First-principles data

compound  space group  case  theory  remark  result
Ir8SeO15  R3  -  HSE12s  -  density of states within about 0.4 eV of the Fermi level 0.439 states/eV per atom
cubic Al<sub>3</sub>Ti  -  ruthenium on the titanium site (Ru<sub>Ti</sub>), 25% Ru  r2SCAN meta-GGA  -  density of states within about 0.4 eV of the Fermi level 0.486 states/eV per atom
tetragonal AuCu<sub>2</sub>Zn  P4/mmm, no. 123  neutral copper on the zinc site (Cu<sub>Zn</sub>), 32-atom cell  r²SCAN+SOC  -  density of states within about 0.4 eV of the Fermi level 0.291 states/eV per atom
cubic AgInScY  F-43m, no. 216  neutral scandium monovacancy (V<sub>Sc</sub>), 32-atom cell  HSEsol  -  density of states within about 0.4 eV of the Fermi level 0.492 states/eV per atom
monoclinic Cu<sub>4</sub>Hf<sub>3</sub>Si<sub>4</sub>  C2/m, no. 12  -  r²SCAN-L  -  density of states within about 0.4 eV of the Fermi level 0.387 states/eV per atom
monoclinic Al<sub>3</sub>Ni<sub>7</sub>  C2/m, no. 12  neutral aluminum monovacancy (V<sub>Al</sub>) (next to 2 Al and 10 Ni), 30-atom cell  GGA-PBEsol  -  density of states within about 0.4 eV of the Fermi level 0.948 states/eV per atom
tetragonal HfRuSc<sub>4</sub>  P4/mmm, no. 123  yttrium on the scandium site (Y<sub>Sc</sub>) (13-fold site), 1 in 16  r2SCAN meta-GGA  -  density of states within about 0.4 eV of the Fermi level 0.969 states/eV per atom
monoclinic Pd<sub>3</sub>Ta  P2<sub>1</sub>/m, no. 11  -  DFT-LDA  -  density of states within about 0.4 eV of the Fermi level 0.448 states/eV per atom
orthorhombic AuLa<sub>2</sub>Pd<sub>3</sub>Sb<sub>4</sub>  C222, no. 21  lead on the antimony site (Pb<sub>Sb</sub>) (site 2 of 3), 1 in 12  r²SCAN+SOC  -  density of states within about 0.4 eV of the Fermi level 0.370 states/eV per atom
cubic FeO<sub>3</sub>Sr  -  -  MVS  doubtful  density of states within about 0.4 eV of the Fermi level 0.148 states/eV per atom; spin polarisation near the Fermi level 28.39 %
cubic AgScZn<sub>2</sub>  Fm-3m, no. 225  lanthanum on the scandium site (La<sub>Sc</sub>), 1 in 8  r2SCAN meta-GGA  -  density of states within about 0.4 eV of the Fermi level 0.384 states/eV per atom
cubic Hf<sub>6</sub>N<sub>8</sub>Sc  Fm-3m, no. 225  neutral interstitial oxygen (O<sub>i</sub>), 30-atom cell  r2SCAN meta-GGA  -  density of states within about 0.4 eV of the Fermi level 0.137 states/eV per atom